Y4PdSn8 (space group Pmm2) was studied in r2SCAN, where its optical reflectivity R at 450 nm equals 52 %, its optical reflectivity R at 550 nm equals 55 %, its optical reflectivity R at 633 nm equals 55 % and its optical reflectivity R at 650 nm equals 56 %.

C22H32CoN2O10 (space group P1) was studied in r²SCAN+rVV10, where its saturation magnetization equals 0.063 T.

Br6GeLi2Mn (space group R3, no. 146) was studied in r²SCAN+U+rVV10, where its net magnetic moment μ equals 0.00 μB/atom.

Within r2SCAN, Au5Ge2Sn2 (space group C2/m, no. 12) is found to have a C_abs/V of a small sphere in water (400–700 nm) of 13 μm²/μm³ and a C_abs/V of a small sphere in water (700–1350 nm) of 3.6 μm²/μm³.